First-principles data

1. SnInCuPtIrHf3Sb in P3m1: r²SCAN volume 21 Å³ per atom